First-principles data

* defect chalcopyrite ZnGa2Te4 (space group I-4), elements: Ga and Zn: r2SCAN+rVV10 minimum Ga/Zn site-exchange energy 0.25 eV